DFT results

The band of the O-H stretch of weakly hydrogen-bonded OH bonded to Si (the higher in wavenumber of 2 such; 3 modes per cell) at the reacting site before the step O-H* + SiMe3Cl → O-SiMe2Cl* + CH4 on α-cristobalite SiO2(101) surface with 4.9 single silanol groups per nm² (cell area 1.6 nm²) was studied in r2SCAN+rVV10, where its mean length of the stretching bonds equals 0.964 Å, its Cartesian force constant between the bond's two atoms (along the bond) equals 48.9 eV/Å² and its hydrogen-bond length from H to O equals 2.55 Å.

Within PBEsol, the band of the symmetric Ru-C stretch of CH2 bonded to three Ru (one mode per cell) at the reacting site after the step Me* → CH2* + H* (earlier: Me is adsorbed alone) on bare Ru(0001) surface (cell area 1.0 nm²) (remark: the product may have lower forms) is found to have a mean length of the stretching bonds of 2.064 Å.